DFT results

Task: estimate the PW6B95-D3(BJ)//ωB97X-D3(BJ) result for the reaction AlF3(g) + Si2H6(g) → Al(SiH3)F2(g) + SiH3F(g) (remark: not checked against measurements).
Answer: enthalpy of reaction at 298 K 34.4 kJ/mol

Task: estimate the HSE06 result for oxygen vacancy with 2 incorporated hydrogen atoms near the interface of amorphous HfO2 on amorphous In2O3 (5.4 angstroms inside the HfO2 (amorphous) from interface 1) (remark: one site in one model; the passivant doesn't stay bonded at the defect).
Answer: net magnetic moment (spin only) in charge state +4 0.00 Bohr magnetons

Task: estimate the r2SCAN+rVV10//rev-vdW-DF2 result for chain-C6 adsorbed on Si-terminated NbSi2(10-12) (chain-C6: a chain of bare carbon atoms) (remark: the same calculation in rev-vdW-DF2 missed its lab check).
Answer: ΔE_f [CH4(g)/H2(g) reference] 10.09 eV

Q: What does RPBE on rescaled r2SCAN geometries give for a free-standing 0.75 nm thick (110) film of CoSi2 (Fm-3m) (4 atomic layers, with 5 O atoms/nm² adsorbed in an ordered layer on the top face, 300 K, current along [1-10]) (remark: not checked against measurements)?
A: The G_ball/W is 6.00 G₀/nm, the ballistic conductance per unit cross-sectional area is 0.611 ×10¹⁵ S/m², the (G_bal/A)/(G_bal/A)_bulk is 0.780, the σ/σ_bulk (same constant τ) is 0.529 and the ballistic conductance normalized to the clean-film value in the same crystallographic direction is 0.838.

Q: What does r2SCAN-D4/SMD//B3LYP-D4 give for the Si(NH2)2F-NHSiH3 + HF reaction in water (Si–N bond breaking, silicon nitride cluster model) (3 added explicit waters, c(etchant) = 1 mol/L, along the associative path) (remark: this method missed its lab check; in ωB97M-V/SMD it lies below a neighboring minimum, so is no barrier from that side)?
A: The ΔG(isolated reactants → H-transfer TS4) at 25 °C is -57.6 kJ/mol.

Task: estimate the r2SCAN ΔSCF on r2SCAN+rVV10 geometries result for a surface Zn atom (bonded to 3 O and F, and to O of the adsorbate; 2.5 Å below the adsorbate-free surface's top heavy atom) beside reacted HCOOH (split into CHO2 (on Zn) and H (on O)) on fluorinated wurtzite ZnO(10-10), with 11.9 F per nm² (coverage 0.75 per nm²) (remark: its lab check passed, but had no case like this; the surface is metastable, as it has a lower form; other products may be lower).
Answer: Zn 2p3/2 chemical shift referenced to the substrate's own Zn 2p3/2 line 0.50 eV, initial-state contribution to the Zn 2p3/2 core-level shift relative to the substrate peak 0.03 eV and final-state relaxation term in BE(Zn 2p3/2) − BE(substrate Zn 2p3/2) 0.47 eV

Task: estimate the scalar-relativistic PBE0 result for an isolated system of one neutral lithium atom and one neutral zirconium atom (lowest state found, classical two-body scattering using the repulsive portion of V(R), COM collision energy) (remark: not checked against measurements).
Answer: momentum-transport cross section for collisions at 100 eV 2.04 Å², momentum-transport cross section for collisions at 300 eV 1.03 Å², momentum-transport cross section for collisions at 1000 eV 0.434 Å² and momentum-transport cross section for collisions at 3000 eV 0.159 Å²

Task: estimate the r2SCAN with semicore states result for a Ga atom (bonded to 5 O at 1.88 to 2.02 Å) in a-InGaZnO (In:Ga:Zn = 2:2:1) (quenched structure 5, no defects) (remark: such values missed their lab check; a learned potential made the glass).
Answer: NQCC C_Q for Ga-71 -11.7 MHz

Task: estimate the PBEsol (partly with r2SCAN force constants) + T-matrix and Boltzmann transport result for Nb on Si's site in zinc-blende GeSi (F-43m) (ordered model, charge -1, 2 unpaired electrons, no free-carrier scattering, 1e20 defects/cm³) (remark: the same calculation in r2SCAN missed its lab check on dopants that give free carriers; leaves out scattering by the defect's spin or reorientation; from a small supercell, whose images affect the defect strongly; the real, disordered material conducts heat much less well).
Answer: κ_L (300 K, defect mass perturbation only) 65.4 W/m·K and phonon thermal conductivity at room temperature with defect-induced force-constant changes but no mass difference 42.0 W/m·K

Task: estimate the HISS result for the (N_O + H_i) complex in monoclinic HfO2 (P21/c, No. 14) (on O bonded to 4 Hf at 2.20 Å on average, magnetization 1 μB per cell at charge -1 and 0 μB per cell at charge -2, not the lowest-energy form at charge -1) (remark: one charge is never the lowest (negative U); the pair isn't bound at some charges; one vibration describes it poorly; the host also self-traps holes; such barriers missed their lab check, and real ones can be far lower).
Answer: Marcus-theory energy barrier to hole capture, initial charge -2 0.25 eV

Q: What does ωB97M-V/SMD//B3LYP-D4 with 12 explicit outer waters and a learned potential's vibrations give for the aqueous conversion of [Ca(H3SiO4)(H2O)6]⁺ (capped octahedral, singlet, ligand bound by 1 O, protonated at O ×3) to [Ca(H3SiO4)(H2O)7]⁺ (dodecahedral, singlet, ligand bound by 1 O, protonated at O ×3) (balanced by liquid water; ligand, in any protonation state: silicate) (remark: not checked against measurements; unsure by about 10 kJ/mol)?
A: The change in standard Gibbs free energy at 25 °C is 7.0 kJ/mol.

Task: estimate the r2SCAN result for an In atom (bonded to 5 O; 3.62 Å from the defect) at an O vacancy holding one H (charge +1; as H on metal; the missing O was bonded to 3 In; nearest metals In at 2.0 Å, In at 2.1 Å, In at 2.8 Å, In at 3.3 Å and In at 3.7 Å) in amorphous In-Zn oxide (In:Zn = 2:1) (remark: not checked against measurements; a learned potential made the glass; without the cell's charged background, about 0.2 eV higher per unit of positive charge; with the core hole its sign may differ).
Answer: initial-state In 1s core-level binding energy shift relative to the In average in the defect-free film 0.05 eV and defect-induced initial-state shift in the In 1s binding energy of the same atom 0.04 eV

Task: estimate the PBEsol on r2SCAN geometries result for shear displacement of 1/3[-1-123] across the (11-22) slip plane in Si (P63/mmc, No. 194) (cut between adjacent atomic planes with a spacing of 1.23 Å) (remark: not checked against measurements).
Answer: unstable SFE with out-of-plane relaxation only 2295 mJ/m²

Task: estimate the r2SCAN ΔSCF on r2SCAN+rVV10 geometries result for a C atom (bonded to 3 C and Ru; one of 2 alike) of intact adsorbed tricarbonyl(2,3-dimethylbutadiene)ruthenium on 0.25 ML O(hcp)/Ru(0001)-(2×2) (θ = 0.99 nm⁻²) (remark: not checked against measurements; at best metastable, as a reacted form is lower).
Answer: core-level C 1s binding-energy shift (relative to C bonded to 3 C and Ru in gaseous Ru(dmbd)(CO)3, after adding the adsorbate-free surface's work function) -0.99 eV, initial-state part of the C 1s shift (relative to C bonded to 3 C and Ru in gaseous Ru(dmbd)(CO)3, after adding the adsorbate-free surface's work function) 0.90 eV and final-state (screening) part of the C 1s shift (relative to C bonded to 3 C and Ru in gaseous Ru(dmbd)(CO)3, after adding the adsorbate-free surface's work function) -1.89 eV

Q: What does RPBE//rev-vdW-DF2 give for the elementary step SiH2OC(CH3)(CHC(CH3)(O))* → SiHOC(CH3)(CHC(CH3)(O))* + H* over the Ir(211) slab (remark: a pose with a barely broken bond is lower; the saddle is mainly another motion than the bond's breaking)?
A: The forward barrier E_a,fwd, referenced to the adsorbed reactant is 0.28 eV.

Task: estimate the r2SCAN ΔSCF on r2SCAN+rVV10 geometries result for a surface Mo atom (bonded to 2 O and 10 Mo, and to N of the adsorbate; 1.0 Å below the adsorbate-free surface's top heavy atom) beside the adsorbed product of the step SiMe3(NMe2) → SiMe3* + NMe2* on Mo(110)-(2×1) with 0.5 ML of O in threefold hollow sites (θ = 0.89 nm⁻²) (remark: its lab check passed, but had no case like this; the product may have lower forms).
Answer: Mo 3d5/2 core-level binding energy relative to E_F (calibrated against one experimental peak) 228.30 eV, Mo 3d5/2 chemical shift referenced to the substrate's own Mo 3d5/2 line 0.41 eV, initial-state contribution to the Mo 3d5/2 core-level shift relative to the substrate peak 0.48 eV and final-state relaxation term in BE(Mo 3d5/2) − BE(substrate Mo 3d5/2) -0.07 eV

Q: What does transition-state theory on r2SCAN+rVV10 give for the reaction Si-O + H2 → Si-H + H-O of one molecule with one Si-O bond in organosilicate glass (SiCOH) with two methyl groups to three Si (modelled as Si27C18O45H54) (at one 1.63 Å bond picked for a low transition state, with the attacked Si bonded to 3 O and 1 C, and the leaving O to 2 Si at an angle of 134° to the bond) (remark: not checked against measurements; the glass is a bond-switching model; may be several orders of magnitude too high; no tunnelling or back reaction)?
A: The log10(k/s⁻¹) at 25 °C, with the molecule already next to the bond is -29.2 and the log10 of the reaction rate per bond in s⁻¹ at 25 °C, in equilibrium with the gas at 1 bar is -35.2.

Task: estimate the ωB97M-V//ωB97X-D3(BJ) result for the gas-phase dissociation SiHF2Cl⁻ → SiHFCl + F⁻ (remark: not checked against measurements; the ion is at best metastable).
Answer: energy of dissociation at 0 K 3.31 eV

Q: What does HSE06 give for the point defect C_Al in corundum (Al2O3) (minimum-energy configuration at every charge state) (remark: not checked against measurements)?
A: The (−1/0) defect level above the top of the valence band is 5.04 eV, the dε(0/-1)/dP, referenced to the VBM is 12 meV/GPa and the shift per unit pressure of the (0/-1) trap depth measured from the conduction band edge, E_C − E_T is 40 meV/GPa.

Task: estimate the r2SCAN+rVV10//rev-vdW-DF2 result for the SiF2N(CH3)2* → SiFN(CH3)2* + F* step on ruthenium/silicon-terminated CsCl-type RuSi(110) (remark: the same calculation in rev-vdW-DF2 missed its lab check).
Answer: forward barrier E_a,fwd, referenced to the adsorbed reactant 1.15 eV

Q: What does PBEsol ΔSCF on r2SCAN+rVV10 geometries give for a surface Ga atom (bonded to 3 O, and to N of the adsorbate; 1.9 Å below the adsorbate-free surface's top heavy atom) beside intact adsorbed Ta(NMe2)5 on bare a-InGaZnO4 surface (θ = 0.86 nm⁻²) (remark: its lab check passed, but had no case like this; one small patch, and a learned potential made the glass; partly dissociated, with a bond stretched by over 18%; at best metastable, as a reacted form is lower; a bond of the surface opens)?
A: The Ga 2p3/2 chemical shift referenced to the substrate's own Ga 2p3/2 line is -0.18 eV.

Q: What does RPBE//rev-vdW-DF2 give for Si-terminated hexagonal MoSi2(10-11) with adsorbed SiBrI3 (remark: the same calculation in rev-vdW-DF2 missed its lab check)?
A: The adsorption energy E_ads (negative = bound) is 0.32 eV and the formation energy referenced to gas-phase HBr, SiH4, HI and H2 is -2.07 eV.

Q: What does RPBE on r2SCAN geometries give for Re on Al's site at the top of the slip by 1/6[11-2] on (111) in Al (Fm-3m) (remark: not checked against measurements; the reference site may not be converged)?
A: The E_seg at the site nearest the fault plane, negative for binding is 0.228 eV and the minimum segregation energy among sites near the fault, negative if attractive is -0.042 eV.

Task: estimate the ωB97M-V//PBE0-D3(BJ) result for the gas-phase reaction SiH3(NSi2H6) + HF → SiH3F + disilazane (NSi2H6: disilylamido) (remark: not checked against measurements).
Answer: reaction enthalpy at 298 K -65.7 kJ/mol, free energy change ΔG for the reaction at 298 K, 1 bar -71 kJ/mol, free energy change ΔG for the reaction at 500 K, 1 bar -75 kJ/mol and free energy change ΔG for the reaction at 700 K, 1 bar -77 kJ/mol

Q: What does LAK on r2SCAN geometries give for heavily aluminum-doped 3C-SiC (F-43m) with 1.56% silicon-site substitution (7.6×10²⁰ cm⁻³) (periodic dopants in charge state q = 0, undoped lattice parameters from r2SCAN, w/o SOC) (remark: not checked against measurements)?
A: The dopant-induced energy shift of the lowest-lying state split from the valence-band edge is -0.342 eV, the share of the valence-band-edge spectral weight in the lowest split level is 10 %, the shift caused by doping in the second lowest of the levels split from the top of the valence band is 0.073 eV and the spectral weight w of the second-lowest-lying state split from the VB edge is 90 %.

Q: What does RPBE give for (20-23)[1-210] STGB in hcp Ti (remark: not checked against measurements)?
A: The interfacial work of separation is 2.97 J/m².

Q: What does r2SCAN+rVV10 give for the reaction N-[C2H6ClSi]* + MoO2Cl2 → N-MoOCl2(O[C2H6ClSi])* at a full inhibitor layer of dichlorodimethylsilane (bound by SiMe2Cl2 + H* → SiC2H6Cl* + HCl; 2.6 per nm²) on amorphous Si3N4 with 4.3 NH2 and 4.3 NH per nm² (1.16 nm² cell) (remark: an unconfirmed saddle; one patch of a glass that a learned potential made; the slab has a lower form)?
A: The Bader net atomic charge of the reacting N at the saddle point is -2.10 e, the Bader net atomic charge of the reacting Si at the saddle point is 2.98 e, the Bader net atomic charge of the reacting Mo at the saddle point is 2.56 e and the Bader net atomic charge of the reacting O at the saddle point is -1.22 e.

Q: What does a mean-field microkinetic model on rev-vdW-DF2 (worse than guessing on published processes) give for thermal IrSi ALD on IrSi(011) (Si termination, b < a < c) with Ir(CH2CHCH2)(CO)3 precursor followed by SiH3N(CH3)2 co-reactant (doses: 10 Pa for 2 s then 100 Pa for 10 s, with 5 s purges) (remark: this model missed its lab check; growth from the precursor alone may be false; the model has no sink for the precursor's carbon, so any that stays limits growth; no growth of IrSi, with solid SiC favoured; that may be false, as this functional puts deposition too far uphill)?
A: The net growth per cycle (GPC) of Ir at 100 °C is 0.00 atoms/nm² and the net growth per cycle (GPC) of Si at 100 °C is 0.00 atoms/nm².

Q: What does transition-state theory on r2SCAN+rVV10 give for MoCl5 adsorbed on a full inhibitor layer of pivalic acid (bound by tBuCOOH → C5H9O2* + ½ H2; 3.9 per nm²) on pristine TiN(100) (1.78 nm² supercell, gas pressure 10 Pa) (remark: not checked against measurements; each molecule is taken to wait as the bound ion; the adsorbed precursor is ionized, so this holds only at about one per cell; the reference layer relaxed to a lower form; with estimated vibrations)?
A: The log10(equilibrium coverage) of the molecularly adsorbed species at 400 °C, as a fraction of sites and with reactions neglected is -1.7.

Q: What does r2SCAN give for monoclinic (P21/c) HfO2 where La and Ce occupy 12.5% and 6.25% of the cation sites and compensating vacancies occupy 3.12% of the O sites (stress-free, Hf26La4Ce2O62 SQS supercell, one configuration) (remark: not checked against measurements; the polar phase is strongly distorted)?
A: The energy above the polar orthorhombic phase (Pca2_1) is 24.9 meV per formula unit.

Q: What does BEEF-vdW on rescaled rev-vdW-DF2 geometries give for a single O dopant replacing a host atom 1.8 Å under the Cu(100) surface (O moves off-site on relaxation) (remark: the same calculation in rev-vdW-DF2 missed its lab check on pure metals; metastable, as the impurity lies over 1 eV lower away from the site)?
A: The substitution energy of O for Cu (O referenced to gas-phase H2O minus H2, Cu to solid Cu) is 2.51 eV and the energy of segregation from the corresponding site 5.4 Å deep to this site (negative if favorable) is -0.06 eV.

Q: What does HSE06 give for a Si dangling bond (backed by two Si and one O) with added H near the interface of HfO2/SiO2 on Si(001) (at a depth of 0.6 Å in Si, measured from interface 1 between its upper (001) face and SiO2) (remark: one site in one model; a lower structure may be missing; this method missed its lab check)?
A: The E_bind of H (isolated-atom reference, positive = stable against loss of the atom), same charge 0 with and without the atom is 3.52 eV, the energy required to remove H as a free atom with E_F at the top of the Si valence band is 3.12 eV, the energy required to remove H as a free atom with E_F at the center of the Si bandgap is 3.52 eV and the dissociation energy to release a free H atom with the Fermi level at the CBM of Si (positive if bound) is 3.52 eV.